DFT (r2SCAN) gives AlGa3Ti2O10 (space group Cm) an avg. distance from Al to its 6 NNs of 1.927 Å and an avg. distance from Ga to its 6 NNs of 2.005 Å. hybrid DFT (HSE06) gives the (100) surface of La5InSe4 (space group I4/m) (9.7 Å film) a workfunction of 2.7 eV. DFT (r2SCAN) gives a neutral Ge-on-Si antisite (site 2 of 2) in SnGe3Si (space group Cm) (30-atom simulation cell, with respect to the elemental phases) a formation energy of -0.1 eV. DFT (LDA) gives the (110) surface of CaHf4Zn5 (space group P4/mmm) (4.7 Å film) a workfunction of 3.3 eV.